Simulation summary

DFT (r2SCAN) predicts that CaCr2B6 (space group Immm) has a ρ of 4.16 g/cm³, an energy relative to the most stable decomposition products of 9 meV atom⁻¹, a cohesive energy (E_coh) of 5.57 eV atom⁻¹ and a density of states at the Fermi level of 0.34 per eV per atom.
DFT (r2SCAN) predicts that MgZn12 (space group C2/m) has a ρ of 6.86 g/cm³, an energy relative to the most stable decomposition products of 51 meV atom⁻¹, a cohesive energy (E_coh) of 1.48 eV atom⁻¹ and a density of states at the Fermi level of 0.25 per eV per atom.
r2SCAN+D4 predicts that rhombohedral HgTiO3 (space group R3c) has a ρ of 8.61 g/cm³ and an energy relative to the most stable decomposition products of 60 meV atom⁻¹.
r2SCAN+rVV10 gives CsBrClF (space group Cm) a ρ of 3.65 g/cm³ and a cohesive energy (E_coh) of 2.72 eV atom⁻¹.
DFT (r2SCAN) predicts that ThSeS (space group Pnma) has a ρ of 7.94 g/cm³, an energy relative to the most stable decomposition products of -65 meV atom⁻¹ and a cohesive energy (E_coh) of 6.03 eV atom⁻¹.
r2SCAN+rVV10 gives GeSiAs2 (space group P63/mmc) a ρ of 4.42 g/cm³, an energy relative to the most stable decomposition products of 22 meV atom⁻¹ and a cohesive energy (E_coh) of 3.81 eV atom⁻¹.
r2SCAN+rVV10 gives BiSeI (space group Pnma) a ρ of 6.95 g/cm³, an energy relative to the most stable decomposition products of -20 meV atom⁻¹ and a cohesive energy (E_coh) of 2.73 eV atom⁻¹. Experiment gives it a density of 7.16 g/cm³ (298 K, X-ray).
r2SCAN+rVV10 gives Ba2SrUO6 (space group R-3) a ρ of 6.72 g/cm³, an energy relative to the most stable decomposition products of 7 meV atom⁻¹ and a cohesive energy (E_coh) of 6.34 eV atom⁻¹.
DFT (r2SCAN) predicts that Nb2MoCN2 (space group Amm2) has a ρ of 7.80 g/cm³, an energy relative to the most stable decomposition products of 103 meV atom⁻¹, a cohesive energy (E_coh) of 6.79 eV atom⁻¹ and a density of states at the Fermi level of 0.19 per eV per atom.
DFT (r2SCAN) predicts that Sr3PbO4 (space group Fmm2) has a ρ of 6.35 g/cm³, an energy relative to the most stable decomposition products of 11 meV atom⁻¹ and a cohesive energy (E_coh) of 4.98 eV atom⁻¹.
DFT (r2SCAN) gives Ca3In2N4 (space group Pnnm) a ρ of 4.86 g/cm³ and a cohesive energy (E_coh) of 4.00 eV atom⁻¹.
DFT (r2SCAN) predicts that MgCdSn2P4 (space group I-4) has a ρ of 4.09 g/cm³, an energy relative to the most stable decomposition products of -1 meV atom⁻¹ and a cohesive energy (E_coh) of 3.15 eV atom⁻¹.